Simulation summary

[GAM] VRu₄Ge₃ [No. 139], neutral antisite vanadium on the Ru sublattice, pure-element reservoirs, 32-atom supercell (remark: doubtful: it includes the strain energy of another functional's geometry): defect formation energy = 0.37 eV
[r²SCAN] Bi₂ScAlO₆ [No. 146] (remark: doubtful: it includes the strain energy of another functional's geometry): ΔE_mix vs. R3c BiAlO₃ and R3c BiScO₃ = 10.31 meV/atom
[GGA-PBEsol] Al2TaNbO8 [P2]: polycrystalline longitudinal sound velocity = 7.448 km/s, polycrystalline transverse sound velocity = 3.972 km/s, Debye characteristic temperature from elastic data = 612.4 K
[SCAN] RuRhAlSi [No. 216], neutral vacancy on the Al sublattice (V_Al), pure-element reservoirs, 32-atom supercell (remark: doubtful: it includes the strain energy of another functional's geometry): defect formation energy = 1.12 eV
[HSE] La₂RhPdGe₄(110) slab [No. 38], d_slab = 7.7 Å (remark: doubtful: it includes the strain energy of another functional's geometry): surface formation energy = 1.19 J m⁻²
[r2SCAN+SOC] V7Al [R-3m], Ga substituting for Al, 1 in 4: near-Fermi-level density of states (DOS, window half-width ≈ 0.4 eV) = 1.240 states/eV per atom
[GGA-PBEsol] K2TiSnO6 [P4mm], In substituting for Sn, 1 in 4: near-Fermi-level density of states (DOS, window half-width ≈ 0.4 eV) = 0.646 states/eV per atom, spin polarisation near the Fermi level = -53.02 %, total magnetization of the cell = 8.831 μ_B, largest local magnetic moment (spin contribution) = 0.545 μ_B
[optB86b-vdW] V₂TiGa₂ [No. 127]: near-Fermi-level density of states (DOS, window half-width ≈ 0.4 eV) = 0.879 states/eV per atom
[GGA-PBEsol] RbGdTe₄(100) slab [No. 125], d_slab = 13.5 Å: electron affinity χ = 3.87 eV
[r²SCAN] Pb₅SnSe₃Te₃ [No. 8], neutral antisite Sn on the Te sublattice (Sn_Te) (site 1 of 3), 36 atoms per supercell (remark: doubtful: the moment doesn't fit the electron count, so bands are partly filled on this k-mesh): calculated largest spacing between adjacent energy levels near the Fermi level = 0.270 eV, calculated electronic gap between occupied and empty levels = 0.000 eV
[GGA-PBEsol] Y₂SiS(001) slab [No. 141], d_slab = 11.3 Å: surface formation energy = 0.83 J m⁻²
[HSE] Mg₂AgGaSe₃S [No. 8]: mean separation ⟨d⟩ between sulfur and its 4 closest neighbors = 2.448 Å, mean separation ⟨d⟩ between selenium and its 4 closest neighbors = 2.557 Å
[GAM] In5Ga3P6Sb2 [Fmm2], neutral In vacancy (next to 4 P), 32-atom cell, from the pure elements (remark: doubtful: it includes the strain energy of another functional's geometry): defect formation energy = 3.40 eV
[r²SCAN] Ti₃MoGa₂(100) slab [No. 65], d_slab = 4.3 Å: workfunction = 3.92 eV
[HSE12] ScPd₅Ag₂, (100)-cut slab, ~8 Å slab cut parallel to {110} of the tetragonal parent structure, with Au occupying the outermost Ag sites: near-Fermi-level density of states (DOS, window half-width ≈ 0.2 eV) = 0.246 states/eV per atom
[MACE-MPA-0 (machine-learned potential)] Fe5Ni [C2/m] (remark: not the ground state): E_form = 0.09 eV atom⁻¹
[GAM] LuPt2Si2 [P4/nmm], neutral Lu interstitial, 30-atom cell: near-Fermi-level density of states (DOS, window half-width ≈ 0.4 eV) = 0.349 states/eV per atom
[MS-B86bl] InAl₃As₂Sb₂ [No. 156] (remark: doubtful: it includes the strain energy of another functional's geometry): E_form = -0.24 eV atom⁻¹
[r²SCAN] CeCuOS(100) slab [No. 129], d_slab = 5.8 Å: workfunction = 2.94 eV
[HSE] C14 Be₂Re (remark: doubtful: it includes the strain energy of another functional's geometry): E_form = -0.42 eV atom⁻¹
[r²SCAN] Ba₃LaSn₂O₉ [No. 164], neutral vacancy on the O sublattice (V_O) (6-fold site), 30 atoms per supercell: mean radial displacement of the defect's first coordination shell (positive outward) = 0.127 Å, max. displacement of host atoms = 0.493 Å
[TM] NaNiAsO₄ [No. 148], substitutional Sn on the As site (Sn_As), substituted fraction x = 1/6 (remark: doubtful): calculated largest spacing between adjacent energy levels near the Fermi level = 0.551 eV
[r²SCAN] Sr₃MgIn₂ [No. 10]: volume per atom = 34.3 Å³ per atom
[optPBE-vdW] La₂H₂Cl₃I [No. 156], neutral F interstitial (Fᵢ), 32 atoms per supercell (remark: doubtful: the moment doesn't fit the electron count, so bands are partly filled on this k-mesh): total magnetization of the cell = 0.776 μ_B, largest local magnetic moment (spin contribution) = 0.156 μ_B